We ran HSE06 hybrid DFT on a Si dangling bond back-bonded to three O atoms near the Si(001)/SiO2 interface, model 3 (distance from interface 2 into the amorphous SiO2: 3.6 Å) (remark: one site in one model; this method missed its lab check) and found that its isotropic Si-29 hyperfine coupling constant of the atom with the largest spin density, charge state 0 is -1170.3 MHz.